| formula | case | theory | result |
|---|---|---|---|
| intermediate in the aqueous cleavage of the Si-O bond of Si(OH)2-O in the ring Si(OH)2O(Si(OH)2O) (a cluster model of strained SiO2) by HF2⁻ | 3 further explicit waters, etchant at 1 mol/L, associative path; at this point: adduct | ωB97M-V/SMD//B3LYP-D4 | Si-O WBO (bond to leaving group) 0.42; central Si atomic charge (IAO) 1.93 e; IAO charge q(O) of the leaving atom -0.99 e; Si–F Wiberg index for the newly created bond 0.53 |
| first transition state in the aqueous cleavage of the Si-O bond of Si(CH3)2(CH2OC(O)(C(CH3)(=CH2)))-OCH3 by OH⁻ | 3 further explicit waters, etchant at 1 mol/L, associative path; at this point: Si-O forms | ωB97M-V/SMD//B3LYP-D4 | Si-O WBO (bond to leaving group) 0.66; central Si atomic charge (IAO) 1.51 e; IAO charge q(O) of the leaving atom -0.77 e; WBI(Si–O, forming) 0.12 |
| the second transition state in the aqueous cleavage of the Si-O bond of Si(OH)2F-OSiH3 (a cluster model of SiO2) by HF with HCl | 3 further explicit waters, etchant at 1 mol/L, its parts already together, associative path; at this point: H transfer | ωB97M-V/SMD//B3LYP-D4 | Si-O WBO (bond to leaving group) 0.46; central Si atomic charge (IAO) 1.97 e; IAO charge q(O) of the leaving atom -0.92 e |
| the second intermediate in the aqueous cleavage of the Si-O bond of Si(OH)3-OSiH3 (a cluster model of SiO2) by H2PO4⁻ | 3 further explicit waters, etchant at 1 mol/L, associative path; at this point: adduct | ωB97M-V/SMD//B3LYP-D4 | Si-O WBO (bond to leaving group) 0.34; central Si atomic charge (IAO) 1.88 e; IAO charge q(O) of the leaving atom -0.86 e |
| second intermediate in the aqueous cleavage of the Si-O bond of Si(OSiH3)3-OH (a cluster model of SiO2) by HF with H3PO4 | 3 further explicit waters, etchant at 1 mol/L, its parts already together, associative path; at this point: adduct | ωB97M-V/SMD//B3LYP-D4 | Si-O WBO (bond to leaving group) 0.72; central Si atomic charge (IAO) 1.92 e; IAO charge q(O) of the leaving atom -0.86 e; Si–F Wiberg index for the newly created bond 0.52 |
| third intermediate in the aqueous cleavage of the Si-O bond of Si(OH)2F-OSi(OH)3 (a cluster model of SiO2) by water (helped by H2PO4⁻) | 3 further explicit waters, etchant at 1 mol/L, associative path; at this point: adduct | ωB97M-V/SMD//B3LYP-D4 | Si-O WBO (bond to leaving group) 0.35; central Si atomic charge (IAO) 1.93 e; IAO charge q(O) of the leaving atom -0.86 e |
| first intermediate in the aqueous cleavage of the Si-O bond of Si(CH2SiH3)(OH)2-OSiH3 (a cluster model of a low-k film or a silane's monolayer) by H3PO4 | 3 further explicit waters, etchant at 1 mol/L, associative path; at this point: adduct | ωB97M-V/SMD//B3LYP-D4 | Si-O WBO (bond to leaving group) 0.58; central Si atomic charge (IAO) 1.78 e; IAO charge q(O) of the leaving atom -1.04 e |
| the second transition state in the aqueous cleavage of the Si-O bond of Si(OH)3-OB(OH)3⁻ (a cluster model of borosilicate glass) by water | 3 further explicit waters, in pure water, associative path; at this point: 2 H transfers | ωB97M-V/SMD//B3LYP-D4 | Si-O WBO (bond to leaving group) 0.53; central Si atomic charge (IAO) 1.85 e; IAO charge q(O) of the leaving atom -0.88 e |
| the first intermediate in the aqueous cleavage of the Si-O bond of Si(OH)3-OH by H2O2 (keeping its O-O bond) | 3 further explicit waters, etchant at 1 mol/L, associative path; at this point: adduct | ωB97M-V/SMD//B3LYP-D4 | Si-O WBO (bond to leaving group) 0.70; central Si atomic charge (IAO) 1.88 e; IAO charge q(O) of the leaving atom -0.92 e |
| the first transition state in the aqueous cleavage of the Si-O bond of Si(OH)3-OSiH3 (a cluster model of SiO2) by H3PO4 | 3 further explicit waters, etchant at 1 mol/L, associative path; at this point: Si-O forms | ωB97M-V/SMD//B3LYP-D4 | Si-O WBO (bond to leaving group) 0.66; central Si atomic charge (IAO) 1.90 e; IAO charge q(O) of the leaving atom -1.03 e; WBI(Si–O, forming) 0.24 |
| SiF$_3$–OSi(OH)$_2$F in aqueous solution | reactant, before attack at the bond written as a dash | ωB97M-V/SMD//B3LYP-D4 | Si-O WBO (bond to leaving group) 0.77; central Si atomic charge (IAO) 2.17 e; IAO charge q(O) of the leaving atom -1.03 e; energy of the highest occupied molecular orbital -12.473 eV; LUMO level (possibly a diffuse orbital) 0.453 eV |
| second intermediate in the aqueous cleavage of the Si-O bond of Si(OH)F2-OSiH3 (a cluster model of SiO2) by water (helped by H2SO4) | 3 further explicit waters, etchant at 1 mol/L, its parts already together, associative path; at this point: adduct | ωB97M-V/SMD//B3LYP-D4 | Si-O WBO (bond to leaving group) 0.36; central Si atomic charge (IAO) 1.99 e; IAO charge q(O) of the leaving atom -0.84 e |
| second transition state in the aqueous cleavage of the Si-O bond of SiF3-OSi(OSiH3)3 (a cluster model of SiO2) by acid hydrolysis with H3O⁺ | 3 further explicit waters, etchant at 1 mol/L, associative path; at this point: H transfer | ωB97M-V/SMD//B3LYP-D4 | Si-O WBO (bond to leaving group) 0.68; central Si atomic charge (IAO) 2.03 e; IAO charge q(O) of the leaving atom -1.02 e |
| first transition state in the aqueous cleavage of the Si-O bond of Si(OSiH3)(OH)2-OSiH3 (a cluster model of SiO2) by HF with acetic acid | 3 further explicit waters, etchant at 1 mol/L, its parts already together, associative path; at this point: Si-F forms | ωB97M-V/SMD//B3LYP-D4 | Si-O WBO (bond to leaving group) 0.72; central Si atomic charge (IAO) 1.91 e; IAO charge q(O) of the leaving atom -1.01 e; WBI(Si–F, forming) 0.20 |
| fourth transition state in the aqueous cleavage of the Si-O bond of SiF3-OSO2OH (a cluster model of SiO2 in sulfuric acid) by water (helped by H3PO4) | 3 further explicit waters, etchant at 1 mol/L, associative path; at this point: Si-O breaks | ωB97M-V/SMD//B3LYP-D4 | Si-O WBO (bond to leaving group) 0.05; central Si atomic charge (IAO) 2.03 e; IAO charge q(O) of the leaving atom -0.96 e |
| first transition state in the aqueous cleavage of the Si-O bond of Si(OH)F2-OSi(OH)3 (a cluster model of SiO2) by HF2⁻ with NH4⁺ | 3 further explicit waters, etchant at 1 mol/L, its parts already together, associative path; at this point: Si-F forms | ωB97M-V/SMD//B3LYP-D4 | Si-O WBO (bond to leaving group) 0.75; central Si atomic charge (IAO) 2.02 e; IAO charge q(O) of the leaving atom -1.02 e; WBI(Si–F, forming) 0.20 |